Calculated properties

compound  space group  system  theory  remark  result
HfGa2-type TiAl₂  -  substitutional Pd on the Ti site, 1 in every 8 substituted  AM05  -  D(E) averaged from about 0.4 eV below to about 0.4 eV above E_F 0.480 states/eV per atom
TiV₃O₆  R3  -  OFR2  -  net magnetization 0.70 μB per atom
AgInTiS3  -  (010) film, about 8 Å thick (on the ordered crystal's own axes), with Li for the outermost In  vdW-DF3-opt1  -  VBM depth below vacuum 4.60 eV
HfPt₈  I4/mmm  -  hybrid DFT (HSE06)  doubtful: it includes the strain energy of another functional's geometry  formation energy per atom -0.62 eV atom⁻¹